Calculated properties

| Compound | Space group | Method | Remark | Magnetic moment [μB per atom] | lab value |
|---|---|---|---|---|---|
| RbTlSe3 | Cmc21 | r2SCAN+rVV10 | - | 0.00 | - |
| wurtzite ZnO | P63mc | r²SCAN | - | 0.00 | ZnO (P63mc): saturation moment per atom 0.0045 μB (298 K, defect-induced magnetism, 480 nm thick film, maximum versus thickness; bulk is diamagnetic, SQUID magnetometry) |
| Y16Hf15SbO56 | R-3m | r²SCAN | - | 0.00 | - |
| cubic LaTiO3 | Pm-3m | r²SCAN | - | 0.00 | LaTiO3 (phase not stated): saturation moment per atom 0.0014 μB (polycrystal, 4.2 K, weak ferromagnet, approximate value) |
| MgTiAu2 | Fm-3m | r²SCAN | - | 0.00 | - |
| MnAl2O4 spinel | - | r2SCAN+U | - | 0.00 | - |
| NaNdS2 | R-3m | r2SCAN+rVV10 | 4f moments left out | 0.00 | - |
| Ba8Co7O21 | Cc | r2SCAN+U | the magnetic order is undecided | 0.00 | - |
| V2Mo13 | P-1 | r²SCAN | - | 0.00 | - |
| Pt5Ge | C2/m | r²SCAN | - | 0.00 | - |
| high-temperature clinoenstatite (MgSiO3) | C2/c | HSE | - | 0.00 | - |
| HgIn4Te2Se | P2/m | r2SCAN+rVV10 | - | 0.00 | - |
| Rb6Na4Tl13 | Im-3 | r2SCAN+rVV10 | - | 0.00 | - |
| Ba8ZnNi7F32 | P1 | r2SCAN+U | the magnetic order is undecided | 0.04 | - |
| Cs2Zn3Te4 | Ibam | r²SCAN | - | 0.00 | - |
| Tl2Zr(BO3)2 | R-3m | r²SCAN | - | 0.00 | - |